Simulation summary

amorphous oxide of Ga and Zn in the atomic ratio 1:1, O atom (bonded to 2 Ga and 2 Zn at 1.81 to 2.48 Å), pristine, quenched model 7 / DFT-r2SCAN (remark: such values missed their lab check; a learned potential made the glass) / C_Q (e²qQ/h) of ¹⁷O: 4.34 MHz / EFG tensor asymmetry: 0.55
(2×2)-O/Ru(0001), 0.25 ML in hcp hollow sites, gain peak (mostly the C-C stretch of CH bonded to two C and Pt; the highest in wavenumber of 3 such) in the infrared difference spectrum (after less before, reacting groups only, field normal to the surface, 20 cm-1 line width) of the step Pt(MeCp)Me3 → Pt(MeCp)Me2* + Me*, in-plane cell area of 1.0 nm² / r2SCAN+rVV10 (remark: not checked against measurements; the product may have lower forms) / per-cell gain in infrared absorption intensity, given as that of one equally tall line: 12 km/mol